First-principles data

crystal & space group & system & functional & calculated smallest valence-to-conduction band gap at the same k-point [eV] \\
\hline
Bi$_{4}$Cu$_{3}$La$_{3}$ & I$\bar{4}$3d, no. 220 & +1% uniaxial strain along [110] & DFT (r2SCAN) & 0.454 \\